Calculated properties

At the optB88-vdW//rev-vdW-DF2 level, the reaction Pt(MeCp)* + O* → Pt(cyclo[C(CH2)CHCHCHCH])* + OH* on Pt(111) (remark: this method puts whole depositions too far uphill; an adsorbate's ring lies on the surface, and has nearly left its metal) shows a reaction energy at infinite separation of the adsorbed species of 0.05 eV.
At the optB88-vdW//rev-vdW-DF2 level, *NH3 → *NH2 + *H on Mo(321) predosed with bromine to 7.2 atoms nm⁻² (surface cell area 1.11 nm²) (remark: not checked against measurements) shows a reaction energy at infinite separation of the adsorbed species of -0.84 eV.
At the optB88-vdW//rev-vdW-DF2 level, the AlI3* + CuCl* → AlClI3* + Cu* reaction on the θ phase of CuAl2, (101) surface, Al/Cu-terminated (remark: this method puts whole depositions too far uphill) shows a reaction energy at infinite separation of the adsorbed species of 0.42 eV.
At the PBE0-D3(BJ) on r2SCAN+rVV10 geometries level, the reaction Ti-O + HF → Ti-F + H-O of one molecule with one Ti-O bond in SrTiO3 with an amorphous structure (for one 1.8 Å bond taken as typical, with O (coordinated to 1 Ti and 3 Sr, at 109°, 114° and 124° to the bond) displaced from the attacked Ti (4-fold coordinated by O)) (remark: the same calculation in r2SCAN+rVV10 missed its lab check on reaction energies; a learned potential made the glass; other bonds change too; the search is unsure in glasses with a metal; the molecule falls apart with no barrier; the attacked bond doesn't fully break) shows a reaction energy ΔE referenced to the isolated molecule and the bare glass, negative if favorable of -0.86 eV.
According to r2SCAN+rVV10//rev-vdW-DF2, SiCl2CH3* dissociating to CH3* + SiCl2* on Mo/Si-terminated tetragonal MoSi2 (110) (remark: not checked against measurements) has a reaction energy at infinite separation of the adsorbed species of 0.50 eV.
At the r2SCAN+rVV10 level, the reaction Hf-O + H2O → Hf-OH + H-O of one molecule with one Hf-O bond in La2Hf2O7 with an amorphous structure (lowest of all such bonds tested) (remark: this method missed its lab check on reaction energies; a learned potential made the glass; the search is unsure in glasses with a metal; may be too high, as the bonds picked for it gave no value; the attacked bond doesn't fully break; the energy may include a settling of the glass) shows a reaction energy ΔE referenced to the isolated molecule and the bare glass, negative if favorable of -0.62 eV.
According to RPBE//r2SCAN+rVV10, the reaction O-SiH2(NHtBu)* + NH2 → O-SiH(NHtBu)* + NH3 (hydrogen abstraction by a radical; following O-H* + SiH2(NHtBu)2 → O-SiH2(NHtBu)* + tBuNH2; the grafted Si is bonded to one O of the surface) on α-cristobalite SiO2(101) at a hydroxyl coverage of 4.9 nm⁻² (one OH per silanol Si) (1.63 nm² supercell) (remark: not checked against measurements) has a reaction energy from separated reactants to separated products of -0.92 eV, an energy of reaction with all products still adsorbed, relative to the isolated reactants of -1.06 eV and a desorption energy E_des of the gaseous product of 0.14 eV.
According to RPBE//r2SCAN+rVV10, the etch step (*N)SiF3 + Cl(g) → *N• + SiClF3(g) (Cl• breaking the last Si-N back bond, from the Si side; once the site has reacted with 2 HF) on amorphous Si3N4 with 4.3 F and 4.3 NH per nm² (initial bond lengths at one Si site: Si–F 1.57, 1.58, 1.58 Å, Si–N 1.67 Å, cell area 1.16 nm²) (remark: not checked against measurements; its edge-sharing tetrahedra may be unusually reactive; one patch of a glass that a learned potential made; one site of one small amorphous model; the product is barely a minimum; the surface is metastable, as it has a lower form; without the halogen atom's spin-orbit coupling) has an energy of the adsorbed products relative to the separated reactants, before desorption of -0.10 eV.
At the RPBE//rev-vdW-DF2 level, the reaction Si(CH3)2(N(C(CH3)(NCH3))(CH3))* → Me-amd* + Si(CH3)2* on Co(0001) (Me-amd: N,N'-dimethylacetamidinate) (remark: not checked against measurements) shows a reaction energy at infinite separation of the adsorbed species of -0.17 eV.
According to r2SCAN+rVV10//rev-vdW-DF2, the bond scission of adsorbed CH3C(O)CHC(CH2)O that gives CH2C(O)CHC(CH2)O* and H* on iridium (100) (remark: not checked against measurements) has a reaction energy at infinite separation of the adsorbed species of -0.62 eV.
At the r2SCAN+rVV10//rev-vdW-DF2 level, the reaction RuCp2* → Ru(Cp)* + (Cp)* on Al/Ru-terminated RuAl(110) (remark: this method puts whole depositions too far uphill; the slab's lower magnetic state isn't used) shows a reaction energy at infinite separation of the adsorbed species of -2.12 eV.
At the HSE06-D3(BJ)//r2SCAN+rVV10 with a CCSD(T) cluster correction level, the etch step (*Ge)2(*GeH)GeH + F2(g) → (*Ge)2(*GeH)GeF + HF(g) (F2 replacing H) on H-terminated Ge(100)-(2×1) (one H per dimer atom) (1.28 nm² surface cell) (remark: not checked against measurements) shows a reaction energy from separated reactants to separated products of -6.05 eV.